Computed values

Q: What does DFT-r2SCAN give for TaGaBa₂O₆ [Fm3̄m]?
A: The self-trapping energy of the hole polaron is 0.32 eV and the ε_STH − ε_VBM is 1.18 eV.